a-HfO2 with an OH site density of 6.7 sites/nm², inhibitor layer of pyridine (bound by pyridine → pyridine*), slab cell with a surface area of 1.19 nm² by rev-vdW-DF2//r2SCAN+rVV10 (remark: r2SCAN+rVV10 missed its lab check on layers' densities and losses; one more molecule would fit; one patch of a glass that a learned potential made; this layer may not form) -> differential adsorption reaction energy per molecule, 0.8 → 1.7 molecules/nm² (negative = exothermic) -0.76 eV, differential adsorption reaction energy per molecule, 1.7 → 2.5 molecules/nm² (negative = exothermic) -0.54 eV
bare Cu(100), ordered monolayer of the thiol C8H18S (R-SH → RS* + ½ H2, R = octyl) by BEEF-vdW on rev-vdW-DF2 geometries (remark: not checked against measurements; without the metal adatoms that real thiolates bind; a small difference, which magnifies errors) -> reaction energy ΔEr per molecule inserted into the monolayer (from 3.94 to 4.51 molecules/nm², negative if downhill) -1.4 eV, reaction energy ΔEr per molecule inserted into the monolayer (from 4.51 to 5.26 molecules/nm², negative if downhill) -0.4 eV
pristine (110) facet of W, ordered monolayer of the phosphonic acid C8H19O3P (R-PO(OH)2 → RPO3H* + ½ H2, R = octyl) by rev-vdW-DF2 (remark: not checked against measurements; a small difference, which magnifies errors) -> reaction energy ΔEr per molecule inserted into the monolayer (from 3.54 to 4.04 molecules/nm², negative if downhill) -3.6 eV, reaction energy ΔEr per molecule inserted into the monolayer (from 4.04 to 4.72 molecules/nm², negative if downhill) -4.2 eV
amorphous SiO2 with 4.1 OH per nm², inhibitor layer of (tert-butyl)(dimethylamino)dimethylsilane (bound by SiMe2(tBu)(NMe2) + H* → SiC6H15* + C2H7N), 1.45 nm² cell by ωB97M-V//r2SCAN+rVV10 (remark: r2SCAN+rVV10 missed its lab check on layers' densities and losses; one patch of a glass that a learned potential made; the slab has a lower form) -> differential adsorption reaction energy per molecule, 0 → 0.7 molecules/nm² (negative = exothermic) -1.20 eV, differential adsorption reaction energy per molecule, 0.7 → 1.4 molecules/nm² (negative = exothermic) -1.10 eV, differential adsorption reaction energy per molecule, 1.4 → 2.1 molecules/nm² (negative = exothermic) -0.86 eV, differential adsorption reaction energy per molecule, 2.1 → 2.8 molecules/nm² (negative = exothermic) -0.36 eV
bare (0001)-oriented α-Al2O3 substrate, ordered monolayer of the thiol C6HF5S (R-SH → RS* + H*, R = pentafluorophenyl, H* on a surface anion) by rev-vdW-DF2 (remark: not checked against measurements; a small difference, which magnifies errors) -> reaction energy ΔEr per molecule inserted into the monolayer (from 2.56 to 3.41 molecules/nm², negative if downhill) -1.4 eV
clean (0001) surface of ruthenium, inhibitor layer of (diethylamino)trimethylsilane (bound by SiMe3(NEt2) → SiC7H18N* + ½ H2), slab cell with a surface area of 1.57 nm² by rev-vdW-DF2//r2SCAN+rVV10 (remark: r2SCAN+rVV10 missed its lab check on layers' densities and losses; its electronic state is in doubt) -> differential adsorption reaction energy per molecule, 1.9 → 2.5 molecules/nm² (negative = exothermic) 0.42 eV